Simulation summary

When an O atom (of a hydroxyl; neighbours Zn at 1.98 Å (which has 4 O), Zn at 1.99 Å (5 O), In at 2.13 Å (5 O); H at 1.030 Å; 1.03 Å from the defect) at interstitial H (charge +1; as a hydroxyl; nearest metals Zn at 2.4 Å, Zn at 2.5 Å, Zn at 2.6 Å, Ga at 2.6 Å and In at 2.6 Å) in amorphous InGaZnO4 (cooled at 270 K/ps) is calculated with HSE06 ΔSCF on r2SCAN geometries (remark: a learned potential made the glass; without the cell's charged background, about 0.2 eV higher per unit of positive charge), the EB(O 1s) − ⟨EB(O 1s, defect-free film)⟩ is 0.90 eV.
We ran optB88-vdW//r2SCAN+rVV10 on the reaction Ru(EtCp)(dmpd) → Ru(dmpd)* + EtCp* (Ru(EtCp)(dmpd) = (2,4-dimethylpentadienyl)(ethylcyclopentadienyl)ruthenium) on clean (110) surface of tungsten (cell footprint 1.13 nm²) (remark: r2SCAN+rVV10 missed its lab check on barriers; a higher saddle may lie on the way; crowded by its periodic images; the saddle may be that of another motion) and found that its apparent barrier (transition state vs. separated reactants) is -2.60 eV.
We ran r²SCAN on an O atom (bonded to 2 In and 1 Ga; 3.27 Å from the defect) at interstitial H (charge -1; as H on metal; nearest metals In at 1.8 Å, Ga at 2.4 Å, In at 2.6 Å, In at 3.2 Å and Zn at 3.4 Å) in amorphous indium gallium zinc oxide with an atomic ratio of In:Ga:Zn = 2:1:1 (remark: not checked against measurements; a learned potential made the glass; usually not the lowest form at this charge; includes a lasting rearrangement of the glass; without the cell's charged background, about 0.2 eV higher per unit of positive charge; with the core hole its sign may differ) and found that its initial-state oxygen 1s core-electron binding energy minus its mean value in the film without defects is -0.44 eV and its O 1s BE shift (initial state only, same atom, defective minus pristine) is -0.13 eV.
We ran rev-vdW-DF2 on CN/γ-TiAl(110) (Al-terminated) (1.37 nm² of surface per periodic cell) (remark: not checked against measurements; the surface itself rearranges; lies above a mixture of thinner and denser layers in rev-vdW-DF2) and found that its average formation energy per adsorbate at a coverage of 5.8 nm⁻², relative to gas-phase CH4, NH3 and H2 is 1.40 eV and its average formation energy per adsorbate at a coverage of 7.3 nm⁻², relative to gas-phase CH4, NH3 and H2 is 1.42 eV.
We ran ωB97M-V//ωB97X-D3(BJ) on gas-phase dissociative attachment (e + RuCl3(NH2) → NH2 + RuCl3⁻) (remark: not checked against measurements) and found that its minimum energy thermochemically required for the reaction at 0 K is -1.41 eV.
When rearranged clean β-Ga2O3(010) + 15.3 adsorbed HF per nm² (simulation cell with a 1.37 nm² cross-section parallel to the surface) is calculated with r2SCAN+rVV10 (remark: a rebuilt layer, which a real surface needn't reach), the pre-modification mean Bader charge, lifted surface O bonded to 2 added H is -1.29 e and the mean q_Bader(O) after modification, lifted surface O bonded to 2 added H atoms is -1.19 e.
We ran PBEsol + Boltzmann transport with a constant mean free path on Co2MoB4 in Immm (r2SCAN-relaxed structure, a < b < c) (remark: the same calculation in r2SCAN missed its lab check) and found that its single-band carrier concentration at 295 K from the absolute value of the mean RH is 4.58 ×10²² cm⁻³ and its Hall mobility per nm of mean free path at 295 K is 0.936 cm2/V·s.
When the Zn_Al defect in α-Al2O3 in R-3c (charge +1, spin 1, about C3 symmetry, nucleus: Al with 6 O at 1.84 to 1.98 Å, 1.9 Å from the atom with the most spin, mean of 3 alike) is calculated with DD-PBE0 on HSE06 geometries (remark: the isotropic part lacks core polarization), the isotropic hyperfine parameter a for ²⁷Al is -7.28 MHz and the ²⁷Al anisotropic hyperfine constant b (A∥ = a + 2b) is 0.68 MHz.
We ran LDA on r2SCAN+rVV10 geometries on a freestanding (100)-oriented film of rocksalt MgO (Fm-3m, 8 cation layers thick) (cell: 2×2, cell area: 35 Å², HCl uptake: 2 per face per cell) (remark: not checked against measurements; sensitive to the arrangement of H) and found that its abs. face-to-face vacuum-level offset is 1.50 eV.
We ran PBEsol on r2SCAN+rVV10 geometries on a free-standing (001) film of 6 cation layers cut from polar orthorhombic (Pca21) HfO2 (polar axis c, bare, faces named by its polarization as cut) (remark: not checked against measurements) and found that its bulk energy of the parent phase with respect to monoclinic P21/c bulk is 60.0 meV per cation.
When the gas-phase EI fragmentation ClO3F + e⁻ → [ClO2F]⁺ (ion–neutral complex) + O + 2e⁻ is calculated with r2SCAN-D4//ωB97X-D3(BJ) (remark: not checked against measurements), the minimum energy thermochemically required for the reaction at 0 K is 14.96 eV.
We ran r2SCAN+rVV10 on one triplet O2 molecule in borophosphosilicate glass with three B and two P to 14 Si (modelled as Si28B6P4O75) (at one cell's bottleneck, in a ring of 7 Si, 1 B, 3 P and 11 O atoms, centred 2.42 Å from the nearest atom of the undisturbed glass, closest contact O to O 2.57 Å) (remark: the glass is a bond-switching model; the search can miss sites where the gas takes an electron or reacts) and found that its diffusion jump length λ is 4.7 Å, its net displacement of the most displaced host atom in the barrier-crossing event is 0.5 Å, its diffusion barrier of that individual hop from its less stable site, with coarser settings is 0.28 eV and its saddle-point energy of that single hop relative to its lower-energy endpoint (lower-precision settings) is 0.45 eV.
We ran ωB97M-V/SMD//B3LYP-D4 on the intermediate in the aqueous cleavage of the B-O bond of [B(OH)3-OSiH3]⁻ (a cluster model of borosilicate glass) by OH⁻ (3 further explicit waters, etchant at 1 mol/L, dissociative path; at this point: with the bond broken and nothing in its place) (remark: continuum solvation is poor at so high a charge) and found that its intrinsic atomic orbital (IAO) charge on the B center is 0.95 e and its leaving O atom charge (IAO) is -1.05 e.
We ran r2SCAN+rVV10 on the reaction O-[C4H12NSi]* + Hf(OiPr)4 → O-Hf(OiPr)3* + [C4H12NSi]OiPr (Hf(OiPr)4 = tetraisopropoxohafnium) at a full inhibitor layer of bis(dimethylamino)dimethylsilane (bound by SiMe2(NMe2)2 + H* → SiC4H12N* + C2H7N; 2.1 per nm²) on a-SiO2 with a surface OH coverage of 4.1 per nm² (cell footprint 1.45 nm²) (remark: not checked against measurements; one patch of a glass that a learned potential made; the slab has a lower form) and found that its ΔE, separated reactants → adsorbed products is 0.04 eV and its reaction energy from the separated reactants to the separated products is -0.40 eV.
When NaAlSi in P4/nmm (r2SCAN structure) is calculated with r²SCAN, the specific Sharvin conductance, (001) plane is 0.0195 ×10¹⁵ S/m², the specific Sharvin conductance, (100) plane is 0.105 ×10¹⁵ S/m², the specific Sharvin conductance, (110) plane is 0.117 ×10¹⁵ S/m², the specific Sharvin conductance, (101) plane is 0.0937 ×10¹⁵ S/m² and the specific Sharvin conductance, (111) plane is 0.109 ×10¹⁵ S/m².
When B substituting for the C atom at a dangling-bond site (three Si back bonds) near the interface between SiO2 and the polar faces of 4H-SiC (0.9 Å into the 4H-SiC from its (000-1) carbon-face interface with SiO2 (interface 2)) is calculated with r²SCAN (remark: one site in one model; one charge is only metastable; the same calculation in HSE06 missed its lab check), the thermodynamic charge-state transition energy (-1/-2) measured from the valence band top of 4H-SiC is 3.37 eV.